DFT results

* HgLi8Na4Pb3 in Pm-3m: r²SCAN (remark: doubtful) ΔE_mix vs. Fm-3m Li2NaPb and Fm-3m Li2NaHg -10.39 meV per atom
* Hg3Li8Na4Pb in Pm-3m: AM05 (remark: doubtful: it includes the strain energy of another functional's geometry) ΔE_mix vs. Fm-3m Li2NaPb and Fm-3m Li2NaHg 7.325 meV per atom